Simulation summary

[LAK + Landauer transport] Cl-doped Σ9 (221)[1-10] symmetric tilt grain boundary in fcc Rh, substitutional solute on the Rh site, 2.31 atoms nm⁻² (remark: the same calculation in r2SCAN missed its lab check on pure metals' clean boundaries; may not be converged): segregation-induced change in GB specific resistance = 0.062 fΩ m², AR = 0.458 fΩ m², R̄ = 51.1 %, ballistic Landauer conductance per unit area = 1.114 ×10¹⁵ S/m²
[transition-state theory on optB88-vdW//r2SCAN+rVV10] Ru (0001), bare, tricarbonyl(trimethylenemethane)ruthenium adsorbed on a full inhibitor layer of isopropanol (bound by iPrOH → C3H7O* + ½ H2; 3.8 per nm²), less one molecule per cell,, lateral cell area: 1.57 nm² (remark: not checked against measurements; the inhibitors move aside, over an unknown barrier; with estimated vibrations): Arrhenius activation energy E_a,des for desorption of the intact molecule, T = 250 °C = 2.51 eV, log10[k_des,mol (s⁻¹)] at 150 °C = -11.7, log10[k_des,mol (s⁻¹)] at 250 °C = -6.0, log10[k_des,mol (s⁻¹)] at 350 °C = -2.1